According to DFT (r2SCAN), B at the Σ13 (510)[001] symmetric tilt grain boundary in bcc W (interstitial, 3.91 solute atoms per nm²) has a nearest-neighbour B–W spacing (minimum) of 2.36 Å, a q_Bader(B solute) of -1.13 e and a normal expansion relative to the clean grain boundary of 0.09 Å.